Computed values

crystal & case & method & remark & C_Q(¹⁷O) [MHz] \\
\hline
underdense amorphous InGaZnO$_4$ of density 5.24 g/cm³ & O atom (bonded to 1 In, 1 Ga and 1 Zn; 3.49 Å from the defect) at an O vacancy holding one H (charge +1; as H on metal; the missing O was bonded to 1 In and 2 Zn; nearest metals Zn at 1.8 Å, In at 2.2 Å, Zn at 2.9 Å, Ga at 3.1 Å and Ga at 3.2 Å) & HSE06 on r2SCAN geometries & such values missed their lab check; a learned potential made the glass & 4.96 \\